formula & system & method & remark & ¹⁷O quadrupolar coupling constant C_Q [MHz] & asymmetry parameter η of the electric field gradient tensor \\
\hline
amorphous InGaZnO4 (cooled at 270 K/ps) & O atom (bonded to 1 In, 1 Ga and 2 Zn; 3.93 Å from the defect) at interstitial H (charge -1; as a hydroxyl; nearest metals Ga at 2.6 Å, Zn at 2.6 Å, Ga at 2.7 Å, Zn at 2.7 Å and In at 3.0 Å) & r2SCAN & such values missed their lab check; a learned potential made the glass; it may ionize in a larger cell; metals trap two of the electrons, and in HSE06 such forms are almost never as stable as charge +1; includes a lasting rearrangement of the glass & 2.24 & 0.24 \\